crystal; symmetry; system; measured; functional; remark; magnetic moment [μB/atom]
Ga₂Co₅Mn; No. 139; -; -; HISS; -; 1.53
ZnPt₃Ti₂(100) slab; No. 12; 8.2 Å thick film; -; HSE06; -; 0.09
CrMnY₄Mg₂B₂; No. 139; -; -; SCAN+rVV10; -; 0.49
BiGd₂O₂(100) slab; No. 139; 7.7 Å thick film; -; GGA-PBEsol; -; 2.82
ordered Hf₀.₈Zr₀.₂Co(110) slab; No. 123; 8.8 Å thick film; -; r²SCAN; -; 0.25
NiCu₃O₄; No. 69; -; -; rev-vdW-DF2; -; 0.08
CrLi₂NaO₄; No. 121; -; -; r²SCAN; -; 0.12
CoFe₄Zr₅(101) slab; No. 123; 9.2 Å thick film; -; GGA-PBEsol; -; 0.37
CoNi2Cu2Al5; P4mm; (110) surface, 6.1 Å film; -; r²SCAN; -; 0.10
fcc cobalt; -; -; saturation moment per atom 1.7 μB (close-packed cubic); GGA-PBEsol; -; 1.61
Ni₅Co₆Fe(001) slab; No. 71; 10.3 Å thick film; -; r²SCAN; -; 1.50
UAs2; P4/nmm; (100) surface, 5.9 Å film; -; GGA-PBEsol; -; 0.46
Sn₃Co₂V; No. 65; -; -; r²SCAN; -; 0.84
NiCuSrF₆(100) slab; No. 5; 5.4 Å thick film; -; r2SCAN+rVV10; -; 0.33
MnNaRb₂O₄(010) slab; No. 11; 5.9 Å thick film; -; GGA-PBEsol; -; 0.25
beta-YF3-type gadolinium fluoride(010) slab; -; 7.0 Å thick film; -; HSE06; -; 1.75
NpPd2Ge2; I4/mmm; -; -; HSE06; -; 0.84
Ga₂Fe₃; -; slab model of the (10-11) surface, t ≈ 8 Å, outermost Fe atoms replaced with Cu; -; HSE06; -; 1.30
VTi₂Hf₂Se₁₀; No. 12; two-dimensional crystal, thickness 1 layer; -; r2SCAN+D3(BJ)-ATM; -; 0.09
trivanadium tetrasulfide; No. 12; -; -; r²SCAN; not the ground state; 0.28
Ni₆PtCo₂; No. 12; -; -; HSE06; -; 1.02
RuGdO₄(001) slab; No. 14; 7.2 Å thick film; -; GGA-PBEsol; "not the ground state; doubtful"; 1.17
thallium nickelate; No. 62; -; -; HSE06; -; 0.20
Rh₄MnTi₅(101) slab; No. 123; 8.7 Å thick film; -; r²SCAN; doubtful; 0.20